{"compound": "SiGe", "space_group": "Pmma", "method": "rSCAN", "remark": "doubtful: it includes the strain energy of another functional's geometry", "configurational energy (P4322 ordering taken as zero) [meV atom⁻¹]": -0.240}